Formula & Symmetry & Case & Functional & Remark & Result & observed \\
\hline
BaAu2AgGa & I-4m2 & (100) surface plane, film thickness 4.4 Å & r2SCAN meta-GGA & - & average distance from each atom to its closest neighbor 2.724 Å; vertical distance between the film's topmost and bottommost nuclei 4.161 Å; smallest interatomic separation 2.540 Å & - \\
HfZrSn & Pnma & - & r2SCAN+SOC & - & electronic density of states near the Fermi level (within about 0.4 eV) 0.748 states/eV per atom & - \\
BaSrTaNbO6 & F-43m & - & HSE06 hybrid DFT & doubtful: it includes the strain energy of another functional's geometry & ΔE_f -2.90 eV/atom & - \\
Co2Ni2Cu3 & R-3m & (0001) surface plane, film thickness 14.3 Å & PBEsol+DMFT & - & theoretical band-gap energy 0.00 eV & - \\
MoIr6Rh & P-6m2 & neutral rhodium-on-iridium antisite (RhIr) (site 2 of 2), 24-atom supercell, referenced to the pure elements & GGA-PBEsol & - & energy of formation -0.02 eV & - \\
MoCo3Si5 & P3m1 & - & r2SCAN+rVV10 & - & atomic volume 13.0 Å^3/atom & - \\
HfNi2B2 & I4/mmm & (100) surface plane, film thickness 8.5 Å & HSE06 hybrid DFT & doubtful: it includes the strain energy of another functional's geometry & E_surf 3.26 J m-2 & - \\
NbIr2Cu & I4/mmm & (100) surface plane, film thickness 5.9 Å & r2SCAN meta-GGA & - & electronic density of states near the Fermi level (within about 0.2 eV) 0.918 states/eV per atom & - \\
SrZrN2 & R-3m & neutral Zr-on-Sr antisite, 52-atom cell & DFT-LDA & - & theoretical largest E_g near the Fermi energy 0.460 eV; theoretical E_LUMO − E_HOMO 0.000 eV & - \\
NbRh3 & Pm-3m & Pd substituting for Rh, 8.33% Pd & GGA-PBEsol & - & electronic density of states near the Fermi level (within about 0.4 eV) 0.628 states/eV per atom & - \\
NbWMoSe6 & Cm & two-dimensional crystal, 2 ML & optB88-vdW & doubtful: the average over energy may be far from the value at the Fermi level itself, and can even change the other way & electronic density of states near the Fermi level (within about 0.2 eV) 0.480 states/eV per atom & - \\
alpha′-Ag3In & - & - & SCAN+rVV10 & - & theoretical band-gap energy 0.00 eV & - \\
CoCu8 & I4/mmm & - & vdW-DF-C09 & - & magnetization M 0.13 μB/atom & - \\
AgZn2GaS4 & I-42m & - & PET-MAD-S 1.6 (machine-learned potential) & - & softest optical mode frequency at q = 0 (negative if unstable) 57.99 cm^-1 & - \\
SrTaF7 & P2_1/m & (010) surface plane, film thickness 14.4 Å & HSE06 hybrid DFT & - & E_surf 0.22 J m-2 & - \\
hexagonal InGaO3 & - & vanadium-on-gallium substitution, 1/6 substitution & r2SCAN meta-GGA & - & unit-cell edge length a 3.327 Å; c-axis lattice parameter 12.07 Å; mean distance between the dopant and its 5 nearest neighbours 1.958 Å; ΔV/V (per-atom volumes) 0.626 % & - \\
Cs2ZnSi & Cmcm & - & vdW-DF3-opt1 & - & theoretical E_g^dir 0.563 eV & - \\
Rh2O3(II)-type Ga2O3 & - & (100) surface plane, film thickness 3.7 Å & GW (G₀W₀@r2SCAN) & - & theoretical band-gap energy 4.62 eV & bulk Ga2O3 (β, C2/m): optical gap 4.7 eV (single crystal, (100) face, UV transmission) \\
Rb2Na2MgCd3Bi4 & Fmm2 & - & PET-MAD-S 1.6 (machine-learned potential) & - & atomic volume 33.8 Å^3/atom & - \\
CoCuC8N12 & Cmmm & - & r2SCAN+rVV10 & not the ground state & atomic volume 14.4 Å^3/atom & - \\
Mn6CoPt & P4/mmm & Ir substituting for Co, 1 in 4 & GGA-PBEsol & doubtful & electronic density of states near the Fermi level (within about 0.4 eV) 0.861 states/eV per atom; spin polarisation in the vicinity of the Fermi level -6.47 %; total spin magnetic moment of the cell 8.998 μ_B; largest on-site spin moment 2.600 μ_B & - \\
Mg5MnS6 & C2/m & neutral fluorine at an interstitial site (F_i), 36-site supercell & PBEsol+SOC & - & total spin magnetic moment of the cell 13.98 μ_B; largest on-site spin moment 4.290 μ_B; magnitude of the largest atomic orbital magnetic moment 0.004 μ_B & - \\
AuSn3Sb & P2_1/c & (010) surface plane, film thickness 8.9 Å & HSEsol & doubtful: it includes the strain energy of another functional's geometry & E_surf 0.48 J m-2 & - \\
MgZn5S5Te & P3m1 & neutral vacancy on the sulfur sublattice (VS) (site 1 of 5), 48-atom supercell, referenced to the pure elements & PET-OMat-S (machine-learned potential) & - & energy of formation 3.84 eV & - \\